Simulation summary

A neutral missing Mn atom in Mn₂Cr₃AlS₈ [R3̄m] (28 atoms/cell) was studied in vdW-DF-cx (remark: doubtful: the moment doesn't fit the electron count, so bands are partly filled on this k-mesh), where its calculated widest gap near the Fermi level equals 0.544 eV and its calculated gap between filled and empty levels equals 0.000 eV.
Se at the As position in ordered In₀.₆Ga₀.₄P₀.₈As₀.₂ [I4̄m2] (on 1 of 5 sublattice sites) was studied in HSE06 hybrid DFT, where its calculated widest gap near the Fermi level equals 1.322 eV and its calculated gap between filled and empty levels equals 0.000 eV.